Calculated properties

- one Ir adatom at the triangular-microfaceted B step of the Cu(111) surface: transition-state theory on RPBE with r2SCAN+rVV10's prefactor (remark: the same calculation in r2SCAN+rVV10 missed its lab check on barriers; the adatom is metastable, as it's lower once it enters or rearranges the surface; only a scale, as the barrier is under 3 kT) terrace diffusion hop rate per path at 250 °C 1.8e+11 s⁻¹, terrace diffusion hop rate per path at 400 °C 3.1e+11 s⁻¹